* uncovered monoclinic ZrO2 (-111), ligand transfer O* + SOCl2 → O-SOCl* + Cl*, which hands Cl to a top Zr atom (originally bonded to 6 O), surface area of 1.33 nm² per cell: rev-vdW-DF2//r²SCAN+rVV10 (remark: not checked against measurements; the ligand ends on another atom) activation barrier relative to the adsorbed state 0.07 eV, energy of the TS referenced to the separated reactants -0.91 eV, reverse reaction barrier 1.80 eV, overall barrier (largest rise from any state to a later one) 0.07 eV
* the reaction cyclo[CH2CH2CH2CHCH]* → cyclo[CH2CH2CHCHCH]* + H* on Ni(111): rev-vdW-DF2 (remark: this method missed its lab check) forward barrier E_a,fwd, referenced to the adsorbed reactant 0.37 eV, apparent activation barrier, referenced to the gas-phase reactant -0.76 eV
* surface step Al(C2H5)3* + IrF6* → Al(C2H5)3F* + IrF5* on the Al/Ir-terminated (110) face of IrAl: RPBE//rev-vdW-DF2 (remark: a bond is so stretched that an adsorbate may be little more than its pieces; the surface itself rearranges; the barrier may be far too high, as the path may not begin at the reactant's lowest pose; only an estimate, as no saddle converged) activation energy relative to the separately adsorbed reactants 0.66 eV
* neutral Be atom interacting with a neutral Ru atom in vacuum, lowest potential curve found, separated-atom asymptote set to zero: scalar-relativistic LDA (remark: not checked against measurements) interatomic potential energy U(r) at r = 0.9 Å 43.56 eV, interatomic potential energy U(r) at r = 1 Å 25.24 eV, interatomic potential energy U(r) at r = 1.1 Å 14.74 eV, interatomic potential energy U(r) at r = 1.2 Å 8.031 eV, interatomic potential energy U(r) at r = 1.3 Å 3.894 eV, interatomic potential energy U(r) at r = 1.4 Å 0.848 eV